DFT results

rhombohedral Sc-Fe-Co compound Sc2Fe3Co(10-11) (R-3m); r2SCAN meta-GGA; work function φ 3.07 eV
WNiBe (Imma), (103) surface, no spin; r2SCAN meta-GGA; work function φ 4.59 eV